r2SCAN gives TaIrSn (space group F-43m) a D_calc of 13.75 g/cc, a decomposition energy (negative if stable) of -182 meV per atom and a cohesive energy per atom of 6.73 eV per atom.
r²SCAN+rVV10 predicts that Li3AlBr6 (space group R3) has an E_f of -1.51 eV per atom.
r²SCAN, for the best-conducting or the mean polarisation gives Ta2MoS6 (space group P3m1) a first plasmon energy E_p (best-conducting or mean polarisation) of 22.23 eV.
r2SCAN predicts that ruthenium tetraphosphide (space group C2/m) has an E_f of -0.50 eV per atom.